First-principles data

At the rev-vdW-DF2 level, the band of the Si-N stretch of NH2 bonded to Si (2 modes per cell) at the reacting site before the step N-H* + Hf(NEtMe)4 → N-Hf(NEtMe)3* + HNEtMe on NH2/H-terminated Si(100)-(2×1) (one of each per dimer, all NH2 on the same side of the dimer row) (slab model with a cell area of 1.2 nm²) (remark: not checked against measurements) shows an infrared intensity (per cell, field normal to the surface) of 18 km/mol.

According to rev-vdW-DF2, the band of the O-H stretch of OH bonded to Ru and Si (one mode per cell) at the reacting site before the step O-Ru(C5H5)* + H2O + H2O → O-Ru(OH)* + CpH + H2O (earlier: RuCp2 binds at O-H and loses Cp as CpH) on α-cristobalite SiO2(101) slab bearing 4.9 single silanols (≡Si-OH) per square nanometer of surface (slab model with a cell area of 1.6 nm²) (remark: not checked against measurements) has an infrared intensity (per cell, field normal to the surface) of 6.4 km/mol.